Simulation summary

* Ti/Hf(0001) (single adatom, B step, triangular microfacet): PBEsol (remark: the same calculation in r2SCAN+rVV10 missed its lab check on metal adatoms; functionals disagree on its spin) step-foot adsorption energy, E_ads = E(slab+atom) − E(slab) − E(atom) -5.392 eV
* α-cristobalite SiO2(101) with 4.9 Q³ silanols/nm², N atom (in C6H20N4Ta; bonded to 2 C and Ta; one of 2 alike) of the adsorbed product of the step O-Ta(NMe2)4* + NH3 → O-Ta(NH2)(NMe2)3* + HNMe2 (earlier: Ta(NMe2)5 binds at O-H and loses NMe2 as HNMe2), surface coverage 0.61 nm⁻²: r2SCAN+rVV10 (remark: the product may have lower forms) bonded N–C distance 1.45 angstrom, bonded N–Ta distance 2.02 angstrom, vertical distance above the highest heavy atom of the adsorbate-free surface 3.8 angstrom
* O vacancy plus F close to the interface between monoclinic-phase HfO2(001) and amorphous SiO2, distance from interface 1 into the amorphous SiO2: 6.2 Å: HISS (remark: one site in one model; a metastable level in HSE06; the same calculation in HSE06 missed its lab check) thermodynamic transition level ε(+1/0) referenced to the valence band maximum of monoclinic HfO2 5.26 eV, thermodynamic transition level ε(0/-1) referenced to the valence band maximum of monoclinic HfO2 5.05 eV
* chlorine-passivated Si0.5Ge0.5(100)-2×1 surface (one Cl on each dimer atom), surface Si atom (bonded to 2 Si and Ge, and to O of the adsorbate; 3.4 Å below the adsorbate-free surface's top heavy atom) beside adsorbed atomic O, surface coverage 0.82 nm⁻²: PBEsol ΔSCF on r2SCAN+rVV10 geometries (remark: one random arrangement of the alloy; a bond of the surface opens) Si 2p3/2 core-level binding energy (CLBE, from the surface's pre-adsorption vacuum level, aligned to one measured peak) 106.01 eV, Si 2p3/2 core-level shift with respect to the substrate line 0.65 eV
* amorphous mixed oxide of indium, gallium and zinc in the atomic proportions 1:4:1, O atom (bonded to 1 Ga and 3 Zn; to 1 Ga and 2 Zn without the defect; 2.66 Å from the defect) at an O vacancy holding two H (charge +2; as one H on metal and a hydroxyl; the missing O was bonded to 1 In, 1 Ga and 1 Zn; nearest metals Ga at 2.1 Å, Zn at 2.2 Å, In at 2.7 Å, Ga at 2.8 Å and Zn at 3.1 Å): LAK on r2SCAN geometries (remark: such values missed their lab check; a learned potential made the glass) oxygen-17 quadrupolar coupling C_Q -2.59 MHz
* (-111)-oriented monoclinic HfO2 after surface hydroxylation (2.3 × 10¹⁴ terminal and 2.3 × 10¹⁴ bridging OH groups/cm²), surface O atom (bonded to Hf, and to Zr of the adsorbate; 0.1 Å above the adsorbate-free surface's top heavy atom) beside the adsorbed product of the step O-H* + O-Zr(OH)3* → (O)2Zr(OH)2* + H2O (earlier: ZrCl4 binds at O-H and loses Cl as HCl, then H2O replaces the grafted group's Cl with OH, releasing HCl (three times)), surface coverage 0.76 nm⁻²: r2SCAN on r2SCAN+rVV10 geometries (remark: the product may have lower forms) O Bader charge (ground state) -1.24 e, Bader charge of O with the core hole (hole charge included) -0.74 e
* clean amorphous Al2O3 surface, surface Al atom (bonded to 3 O, and to C of the adsorbate; level with the adsorbate-free surface's top heavy atom) beside intact adsorbed InMe3, surface coverage 0.90 nm⁻²: PBEsol ΔSCF on r2SCAN+rVV10 geometries (remark: its lab check passed, but had no case like this; one small patch, and a learned potential made the glass; partly dissociated, with a bond stretched by over 18%; at best metastable, as a reacted form is lower) Al 2p3/2 core-level shift with respect to the substrate line -1.12 eV
* diamond cubic silicon, substitutional platinum paired with substitutional indium (PtSi–InSi), charge 0, spin 1/2, about Cs symmetry, nucleus: Si with 3 Si at 2.32 to 2.34 Å and 1 In at 2.54 Å, 6.22 Å from the atom with the most spin: HSE06 (remark: the isotropic part lacks core polarization) isotropic part of the ²⁹Si hyperfine tensor -21.2 MHz, b(²⁹Si) (A∥ = a + 2b) -6.86 MHz